Simulation summary

crystal  space group  theory  remark  bulk over shear modulus  longitudinal sound speed [km/s]  transverse sound speed [km/s]  mean sound speed [km/s]  Debye temperature [K]  minimum lattice thermal conductivity [W/(m K)]
Tl3Ca2UTe6  C2/m  r²SCAN+rVV10  -  1.80  2.84  1.60  1.79  163  0.32
Ti8C5O3  R-3m  r2SCAN meta-GGA  metallic, and in good metals electrons carry most of the heat  1.45  9.69  5.80  6.42  888  2.6
YbIrIn5  P4/mmm  r2SCAN meta-GGA  metallic, and in good metals electrons carry most of the heat  1.92  3.60  2.00  2.22  233  0.52
Zr3(AsO4)4(O2)2  P-1  r2SCAN meta-GGA  -  1.83  4.23  2.38  2.65  312  0.79